DFT results

r2SCAN meta-GGA predicts that CaTi2WO8 (C2/m) has a hydrostatic bulk modulus of 46.7 GPa.